Calculated properties

According to r2SCAN+rVV10, K2AgSbBr6 (Fm-3m) has an average electron effective mass of 0.28 m0.

According to DFT-r2SCAN, ZrGeTe3Se (P2_1/m, no. 11) has an average electron effective mass of 0.67 m0.

According to r2SCAN+rVV10, IrSBr (Pmmn) has an average electron effective mass of 0.22 m0.

According to DFT-r2SCAN, Sn3SiO8 (Cmmm) has an average electron effective mass of 0.26 m0.

At the r2SCAN+U level, hematite (iron(III) oxide) shows an average electron effective mass of 7.75 m0.

According to r2SCAN+rVV10, Tl3VO4 (thallium(I) orthovanadate) (P-3, no. 147) has an average electron effective mass of 1.43 m0.

According to DFT-r2SCAN, CaGeN2 (I-42d) has an average electron effective mass of 0.33 m0.

At the r2SCAN+rVV10 level, AgHg2AsBr2 (I-42d, no. 122) shows an average electron effective mass of 0.16 m0.